1. trigonal TaWMoP3 (P3m1, #156): DFT (r2SCAN) average volume per atom 14.9 Å3/atom